{"compound": "LiNbN2", "space_group": "C2/c", "method": "r²SCAN+rVV10", "formation energy from the elements [eV/atom]": -1.18}